Calculated properties

Task: estimate the r2SCAN meta-GGA result for an O atom (bonded to 1 In and 2 Ga; 3.55 Å from the defect) at interstitial H (charge -1; as a hydroxyl; nearest metals Ga at 2.6 Å, Zn at 2.6 Å, Zn at 2.8 Å, In at 2.9 Å and In at 3.1 Å) in InGaZnO₄ in the amorphous state (remark: such values missed their lab check; a learned potential made the glass; metals trap two of the electrons, and in HSE06 such forms are almost never as stable as charge +1).
Answer: ¹⁷O QCC (C_Q) 6.05 MHz and EFG tensor asymmetry 0.56